First-principles data

rev-vdW-DF2 run on atomic H on the ferromagnetic Co(0001) surface, 2.1 H atoms/nm², most stable site (remark: this method missed its lab check on pure metals) finished: adsorption energy of H relative to ½ H2(g) (negative = exothermic) = -0.56 eV